Calculated properties

Compound; Space group; System; Method; Remark; Result; measured
SnGe3C2; P3m1; -; OFR2; -; average DOS within approximately ±0.2 eV of the Fermi level 0.117 states/eV per atom; -
TiMoAl₄ intermetallic; Amm2; -; HSE06; -; average DOS within approximately ±0.2 eV of the Fermi level 0.291 states/eV per atom; -
TaCu₆Al intermetallic; P4/mmm; -; PBEsol; -; average DOS within approximately ±0.2 eV of the Fermi level 0.627 states/eV per atom; -
Fe; Fm3̄m; at 7.5 GPa; LDA; doubtful; "average DOS within approximately ±0.2 eV of the Fermi level 1.518 states/eV per atom; Fermi velocity averaged over the Fermi surface 3.986 10⁵ m/s; shear modulus (VRH average) 210.8 GPa; VRH Young's modulus 533.4 GPa; elastic stiffness constant C11 547.9 GPa; elastic stiffness constant C12 293.3 GPa"; "Fe (Im-3m) at ambient pressure: Young's modulus 211 GPa (electrolytic iron); Fe (bcc, Im-3m) at ambient pressure: shear modulus 81 GPa"